Ga₅AlN₄P₂ (space group Cm, no. 8), carbon substituting for nitrogen (C_N) (site 1 of 4), 8.33% C by PBE => lattice parameter a 12.82 Å, length of lattice vector b 3.362 Å, length of lattice vector c 8.240 Å, avg. dopant–NN distance (4 neighbors) 2.013 Å, volumetric strain based on volume per atom -0.004 %
Zr3Hg (space group Pm-3n) by PBEsol => lattice parameter a 5.518 Å; vs lab value: a = 5.558 Å (cubic, X-ray diffraction)
ScInAl₂O₆ (space group R3, no. 146), germanium substituting for aluminum (Ge_Al) (site 1 of 2), 1 in 8 by PBE => lattice parameter a 5.189 Å, length of lattice vector c 13.39 Å, avg. dopant–NN distance (6 neighbors) 1.950 Å, volumetric strain based on volume per atom 1.043 %
Fe₃CoB₂ (space group Fmm2, no. 42), manganese substituting for iron (Mn_Fe) (next to 4 B, 3 Co and 8 Fe), under +1.6% of biaxial strain in the (010) plane ({110} on the underlying tetragonal axes), 16.7% Mn by LDA => lattice parameter a 4.154 Å, length of lattice vector b 6.869 Å, length of lattice vector c 7.113 Å, avg. dopant–NN distance (15 neighbors) 2.436 Å, volumetric strain based on volume per atom 0.352 %
HfZrSnSe₆, 2D sheet by PBEsol => lattice parameter a 6.519 Å, thickness between the outermost atoms 3.167 Å
hexagonal GeSb4Te7 (space group P-3m1) by rVV10 => lattice parameter a 4.378 Å, length of lattice vector c 23.95 Å; vs lab value: a = 4.21, c = 23.65 Å (hexagonal)
SnSi₂Ge₃ (space group Imm2, no. 44) by LDA => lattice parameter a 4.009 Å, length of lattice vector b 12.01 Å, length of lattice vector c 5.674 Å, density ρ 4.774 g/cm³, mean nearest-neighbour distance 2.408 Å, shortest distance between non-H atoms 2.373 Å
Co₃NiB₂ (space group Cmmm, no. 65) by PBEsol => lattice parameter a 4.169 Å, length of lattice vector b 6.964 Å, length of lattice vector c 6.947 Å
Li₂GaPTe (space group P4/mmm, no. 123), germanium substituting for phosphorus (Ge_P), 1 in 5 by PBEsol => lattice parameter a 3.582 Å, length of lattice vector c 7.825 Å, avg. dopant–NN distance (6 neighbors) 2.562 Å, volumetric strain based on volume per atom 2.449 %
Pt₂GeSi (space group Pm, no. 6) by PBEsol => lattice parameter a 5.682 Å, length of lattice vector b 3.636 Å, length of lattice vector c 12.04 Å
SnSi₃Ge₄ (space group P3m1, no. 156), arsenic substituting for germanium (As_Ge) (site 3 of 4), 1 in 16 by PBEsol => lattice parameter a 4.031 Å, length of lattice vector c 13.20 Å, avg. dopant–NN distance (4 neighbors) 2.499 Å, volumetric strain based on volume per atom 0.381 %
HfTa₃C₄ (space group Pm3̄m, no. 221) by r2SCAN => lattice parameter a 4.503 Å
NaInO2 (space group R-3m), Pb substituting for Na, 14.3% Pb by PBEsol => lattice parameter a 3.283 Å, length of lattice vector c 16.75 Å, avg. dopant–NN distance (6 neighbors) 2.512 Å, volumetric strain based on volume per atom 4.965 %
AlIn₂Ga₂P₅ (space group I4̄m2, no. 119), arsenic substituting for phosphorus (As_P) (next to 4 In), 1 in 25 by PBE => lattice parameter a 4.017 Å, length of lattice vector c 28.62 Å, avg. dopant–NN distance (4 neighbors) 2.610 Å, volumetric strain based on volume per atom 0.448 %
MnCoPd₃Pt₃ (space group P4̄m2, no. 115), copper substituting for palladium (Cu_Pd) (next to 4 Co, 4 Pd and 4 Pt), 8.33% Cu by PBEsol => lattice parameter a 3.837 Å, length of lattice vector c 7.630 Å, avg. dopant–NN distance (12 neighbors) 2.668 Å, volumetric strain based on volume per atom -0.656 %
Cd₃Hg₂Te₅ (space group R3m, no. 160) by PBE => lattice parameter a 4.695 Å, length of lattice vector c 57.42 Å